Simulation summary

amorphous InGaZnO4, Zn atom (bonded to 4 O; 2.86 Å from the defect) at interstitial H (charge -1; as a hydroxyl; nearest metals Zn at 2.4 Å, Ga at 2.5 Å, Ga at 2.7 Å, Zn at 2.9 Å and Zn at 2.9 Å) by DFT-r2SCAN (remark: such values missed their lab check; a learned potential made the glass; it may ionize in a larger cell; metals trap two of the electrons, and in HSE06 such forms are almost never as stable as charge +1) → ⁶⁷Zn quadrupole coupling constant (C_Q) -19.2 MHz, electric-field-gradient (EFG) asymmetry η 0.40